Computed values

Task: estimate the transition-state theory on rev-vdW-DF2//r2SCAN+rVV10 result for the reaction Ru(tmm)(CO)3 → Ru(CO)3* + tmm* (Ru(tmm)(CO)3 = tricarbonyl(trimethylenemethane)ruthenium) on W(110) with a (2×1) overlayer of 0.5 ML O in threefold hollow sites (at a gas pressure of 10 Pa, in a 1.13 nm² simulation cell) (remark: this method missed its lab check on sticking probabilities; a bond of the adsorbed molecule is much longer than in the gas; a lower, reacted state exists; a structure isn't fully relaxed; the saddle covers only part of the step; the saddle may be that of another motion; with estimated vibrations).
Answer: log10 of the rate constant of the reaction from the adsorbed state in s⁻¹ (250 °C) 3.1

Q: What does optB88-vdW//r2SCAN+rVV10 give for the reaction Mo(CO)6 → Mo(CO)5* + CO* at a full inhibitor layer of butanethiol (bound by BuSH → C4H9S* + ½ H2; 5.6 per nm²) on clean TiN(100) (slab cell with a surface area of 1.78 nm²) (remark: not checked against measurements; from a constrained structure, not a true saddle; the reference layer relaxed to a lower form)?
A: The transition-state energy (relative to the separated reactants) is 4.73 eV and the shift of the transition-state energy by the inhibitor (inhibited less uninhibited surface, each at its best site) is 5.55 eV.

Task: estimate the HSE06-D3(BJ)//r2SCAN+rVV10 result for the reaction O-H* + Hf(OiPr)4 → O-Hf(OiPr)3* + iPrOH (Hf(OiPr)4 = tetraisopropoxohafnium) at a full inhibitor layer of aniline (bound by aniline + OH* → C6H6N* + H2O; 4.2 per nm²), less one molecule per cell, on amorphous HfO2 with 6.7 OH per nm² (1.19 nm² cell) (remark: not checked against measurements; a surface atom is drawn up, over an unknown barrier; one patch of a glass that a learned potential made).
Answer: reaction energy (from the separated reactants to the adsorbed products) -0.47 eV and reaction energy (from the separated reactants to the separated products) 0.24 eV

Task: estimate the r2SCAN+rVV10 result for the reaction TiI4 → TiI3* + I* at a full inhibitor layer of aniline (bound by aniline → C6H6N* + ½ H2; 1.9 per nm²) on bare Ru(0001) (1.57 nm² cell) (remark: not checked against measurements; from a constrained structure, not a true saddle; other bonds change too; the inhibitors move aside, over an unknown barrier).
Answer: transition-state energy (relative to the separated reactants) -4.67 eV

Q: What does transition-state theory on ωB97M-V//r2SCAN+rVV10 give for H2 adsorbed on a full inhibitor layer of CF3COOH (bound by CF3COOH + OH* → C2O2F3* + H2O; 3.4 per nm²) on amorphous SiO2 with 4.1×10¹⁴ OH/cm² (slab cell with a surface area of 1.45 nm²) (remark: r2SCAN+rVV10 missed its lab check on layers' densities and losses; one patch of a glass that a learned potential made; the slab has a lower form)?
A: The Arrhenius activation energy of molecular desorption (250 °C) is 0.02 eV, the log10 of the rate constant of molecular desorption in s⁻¹ (150 °C) is 12.3, the log10 of the rate constant of molecular desorption in s⁻¹ (250 °C) is 12.4, the log10 of the rate constant of molecular desorption in s⁻¹ (350 °C) is 12.5 and the log10 of the rate constant of molecular desorption in s⁻¹ (450 °C) is 12.5.

Task: estimate the rev-vdW-DF2//r2SCAN+rVV10 result for the reaction Ru(C6H6)(chd·H)* + H2 → RuH(C6H6)* + chd·H2 on Si(100)-(2×1), with one H on each dimer atom, carrying the product of Si-H* + Ru(C6H6)(chd) → Si-Ru(C6H6)(chd·H)* (slab cell with a surface area of 1.18 nm²) (remark: not checked against measurements).
Answer: reaction energy (from the separated reactants to the separated products) -0.46 eV

Task: estimate the transition-state theory on rev-vdW-DF2//r2SCAN+rVV10 result for the reaction C8H20NSi* + H2O → SiMe2(nBu)(NMe2) + OH* at a full inhibitor layer of butyl(dimethylamino)dimethylsilane (bound by SiMe2(nBu)(NMe2) → SiC8H20N* + ½ H2; 1.3 per nm²) on clean copper (111) surface (at a gas pressure of 10 Pa, in a 1.48 nm² simulation cell) (remark: r2SCAN+rVV10 missed its lab check on layers' densities and losses).
Answer: log10 of the net rate per site in s⁻¹, ignoring competing reactions (150 °C) -8.3, log10 of the net rate per site in s⁻¹, ignoring competing reactions (250 °C) -6.5, log10 of the net rate per site in s⁻¹, ignoring competing reactions (350 °C) -5.3 and log10 of the net rate per site in s⁻¹, ignoring competing reactions (450 °C) -4.3